C (Fd-3m) | PBE+D3(BJ) | G_Hill: 528.4 GPa | Hill-averaged Young's modulus: 1134 GPa | C11: 1066 GPa | C12: 132.0 GPa | C44: 573.7 GPa; vs experiment: shear modulus = 535 GPa (diamond, isotropic average), Young's modulus = 1200 GPa (diamond, natural diamond), C11 = 1076 GPa (diamond, 300 K), C12 = 125 GPa (diamond, 300 K), C44 = 578 GPa (diamond, single crystal, 298 K)
monoclinic NiAu (C2/m), (100) biaxial strain, ε = -3% | PBEsol | cell length a: 9.543 Å | b lattice parameter: 2.683 Å | c-axis lattice parameter: 4.348 Å | crystallographic density D_x: 15.98 g/cm^3 | mean nearest-neighbour distance: 2.500 Å | smallest first-neighbour distance of nickel: 2.430 Å
tetragonal Hf2CTe2 (I4/mmm) | rev-vdW-DF2 | V/N: 25 A^3/atom
orthorhombic In3Cu3Sb2 (Pmm2) | PBE | computed electronic band gap: 0.0 eV
orthorhombic AlBN2 (Pmc21) | PBEsol (remark: doubtful) | harmonic average of the effective mass of holes over crystal directions: 0.908 m0
rhombohedral PbSnSTe (R3m), (0001) biaxial strain, ε = -1.2% | PBEsol | V/N: 28 A^3/atom
Li4NbAg3O8 (C2/m) | PBEsol | crystallographic density D_x: 5.553 g/cm^3 | mean nearest-neighbour distance: 2.046 Å | cell length a: 10.51 Å | b lattice parameter: 6.108 Å | c-axis lattice parameter: 5.394 Å | β (conventional cell): 98.64 deg
cubic MgLiSn (F-43m) | PET-OMat-S (machine-learned potential) | B_0: 43 GPa
marcasite-type ruthenium diphosphide (Pnnm) | PBE | computed electronic band gap: 0.5 eV; vs experiment: optical gap = 0.8 eV (300 K, direct)
B2 PdCu | LDA (VWN) (remark: doubtful) | density of states within about 0.2 eV of the Fermi energy: 0.697 states/eV per atom
orthorhombic InGaNAs (Pmm2) | MACE-MPA-0 (machine-learned potential) (remark: doubtful: it relaxed to a cell whose proportions differ from the given one's by over 8%) | V/N: 19 A^3/atom
trigonal TiNbAlC (P-3m1), (0001) in-plane biaxial strain of +1.5%, no out-of-plane cell relaxation | PBEsol | mean nearest-neighbour distance: 2.332 Å | smallest first-neighbour distance of titanium: 2.120 Å | longest Ti bond length in the first coordination shell: 2.120 Å
β-gallium selenide (P63/mmc), (0001) biaxial strain, ε = +1.2% | PBE+D3(BJ) | computed electronic band gap: 0.6 eV; vs experiment: unstrained GaSe (hexagonal, P63/mmc): band gap = 2.09 eV
tetragonal Rb3CrBr6 (I4/mmm), at a pressure of 2 GPa | PBEsol | relative volume variation: -9.612 %
rhombohedral GeBiSbSe4 (R3m) | HSE06 (remark: doubtful: the step to a band edge, which was taken from another method's bands, may not hold here) | computed lowest direct bandgap: 0.498 eV
monoclinic MgCd2Zn3O6 (Cm), uniaxially strained by +1.5% along [001] | PBEsol | computed lowest direct bandgap: 0.404 eV